1. Mg2ZnBN3 (P63/mmc): GGA-PBEsol (remark: without LO-TO splitting) highest optical phonon frequency at Γ 1835 1/cm
2. BaCo2Ga2 (I4/mmm): PET-OMat-S (machine-learned potential) (remark: without LO-TO splitting) highest optical phonon frequency at Γ 279 1/cm
3. Mg3ZnSTe3 (R3m): GGA-PBEsol (remark: without LO-TO splitting) highest optical phonon frequency at Γ 297 1/cm
4. PdNiSb4 (P4/mmm): SevenNet-l3i5 (machine-learned potential) (remark: without LO-TO splitting) highest optical phonon frequency at Γ 114 1/cm
5. K2NaP (P63/mmc): r²SCAN (remark: without LO-TO splitting) highest optical phonon frequency at Γ 190 1/cm
6. PbB2SnO6 (R-3): GGA-PBEsol (remark: without LO-TO splitting) highest optical phonon frequency at Γ 1213 1/cm
7. LiGaGeSe4 (I-4): GGA-PBEsol (remark: without LO-TO splitting) highest optical phonon frequency at Γ 336 1/cm
8. Na2ZrF6 (P-31m): GGA-PBEsol (remark: without LO-TO splitting) highest optical phonon frequency at Γ 571 1/cm
9. C4Cl3CoO4Pb (R3), lattice fixed to that of C4Cl3CoO4Sn: HSE06+D3 (remark: without LO-TO splitting) highest optical phonon frequency at Γ 2236 1/cm
10. V2ZrCo3 (P4/mmm): DFT-LDA (remark: without LO-TO splitting) highest optical phonon frequency at Γ 280 1/cm
11. Pb4HgO5 (I4/m): SevenNet-0 (machine-learned potential) (remark: without LO-TO splitting) highest optical phonon frequency at Γ 364 1/cm
12. Pd3Fe (P63/mmc): EAM (force field) (remark: without LO-TO splitting) highest optical phonon frequency at Γ 224 1/cm
13. Co5PbGe (P4/mmm): GGA-PBEsol (remark: without LO-TO splitting) highest optical phonon frequency at Γ 309 1/cm
14. Mn5Ga2Al (I4/mmm): GGA-PBEsol (remark: not the ground state; without LO-TO splitting) highest optical phonon frequency at Γ 380 1/cm
15. FeCo3Ni2 (Cmmm): SevenNet-0 (machine-learned potential) (remark: without LO-TO splitting) highest optical phonon frequency at Γ 254 1/cm
16. Ta8Ge (I4/mmm): GGA-PBEsol (remark: without LO-TO splitting) highest optical phonon frequency at Γ 193 1/cm